Calculated properties

| Crystal | Functional | Remark | log10 k_fwd (s⁻¹) at 200 °C | log10 k_fwd (s⁻¹) at 300 °C | log10 k_fwd (s⁻¹) at 400 °C | 300 °C reverse rate constant per site at unit coverages, log10(k/s⁻¹) | log10 of the reactive sticking coefficient at 300 °C |
|---|---|---|---|---|---|---|---|
| MoSi2(110) surface step MoOCl3(a) → MoCl3(a) + O(a) (tetragonal phase, Mo/Si-terminated) | harmonic transition-state theory on rev-vdW-DF2 | this method missed its lab check on barriers; no saddle, as the path falls straight to the products | 5.0 | 6.3 | 7.3 | 8.5 | 0.0 |